{"compound": "SrRh2H7", "space_group": "Fd-3m", "method": "r2SCAN meta-GGA", "magnetic moment per atom [μ_B/atom]": 0.00}
{"compound": "IrZnIn₂", "space_group": "P6₃/mmc", "method": "r2SCAN meta-GGA", "magnetic moment per atom [μ_B/atom]": 0.00}
{"compound": "WI₂Cl₂", "space_group": "C2/m", "method": "r2SCAN+U+rVV10", "magnetic moment per atom [μ_B/atom]": 0.40}
{"compound": "SrAlGeCl", "space_group": "P3m1", "method": "HSE06 hybrid DFT", "magnetic moment per atom [μ_B/atom]": 0.00}
{"compound": "La3Fe4O12", "space_group": "Pmm2", "method": "r2SCAN+U", "magnetic moment per atom [μ_B/atom]": 0.00}
{"compound": "Ni₃Fe₂TiO₈", "space_group": "R-3m", "method": "r2SCAN meta-GGA", "magnetic moment per atom [μ_B/atom]": 0.29, "experiment": "Ni1.5FeTi0.5O4 (alloy, spinel, Fd-3m): saturation moment per atom 0.207 μB (from measurements above 20 K)"}
{"compound": "YRhAl₄", "space_group": "Cmcm", "method": "GGA-PBE", "magnetic moment per atom [μ_B/atom]": 0.00}
{"compound": "Ba₂AuAsF₂", "space_group": "P6₃/mmc", "method": "HSE06 hybrid DFT", "magnetic moment per atom [μ_B/atom]": 0.00}